Computed values

- orthorhombic PdSi(111)/cubic ScN(100) interface: r2SCAN+rVV10 shortest interatomic distance across the interface 1.76 angstrom, interface dipole 1.65 eV
- rutile RuO2(110)/X1-La2SiO5(010) interface: r2SCAN+rVV10 shortest interatomic distance across the interface 1.96 angstrom, interface dipole 0.802 eV
- cubic Xe(100)/orthorhombic BaAu2P4(001) interface: r2SCAN+rVV10 shortest interatomic distance across the interface 3.74 angstrom
- tetragonal PbTiO3(100)/orthorhombic AgCuS(110) interface, lattice match 2: r2SCAN+rVV10 shortest interatomic distance across the interface 1.93 angstrom, interface dipole 0.0656 eV